DFT results

When HfZrTi4N6 in C2/m is calculated with r2SCAN+SOC (remark: doubtful: it includes the strain energy of another functional's geometry), the formation enthalpy is -1.9 eV/atom.

We ran PET-OMAD-S+D3(BJ) (machine-learned potential) on Ti4AlN3 MAX phase (+3% biaxial strain in the (0001) plane, other dimensions held) and found that its strain energy per atom is 27.07 meV atom⁻¹ and its average in-plane stress (tensile positive) is 12.68 GPa.

We ran DFT-PBE on Sr2ZnReO6 in No. 225 and found that its density ρ is 6.718 g cm⁻³, its average nearest-neighbour interatomic distance is 2.129 Å, its cell length a is 8.026 Å and its mean bond length between the Sr site and its 12 nearest neighbours is 2.838 Å.

We ran DFT-PBEsol on K6NbAsSe8 in No. 146 and found that its formation enthalpy is -0.9 eV/atom.